Q: What does r2SCAN molecular dynamics give for the recoil ejection of SiCl from the surface of initially bare Si(100), with buckled dimers (p(2×2)), then modified (added Cl: 5.1 per nm²) (kick along the outward normal to the group SiCl as a whole, which has 3 Si-Si bonds to the surface and whose Si lies 1.94 Å below the highest atom, 1.18 nm² cell at 0 K, one trajectory after a recoil of 9.406 eV)?
A: The upward displacement of the SiCl after 117.52 fs is 3.51 Å and the upward displacement of the SiCl after 151.04 fs is 4.02 Å.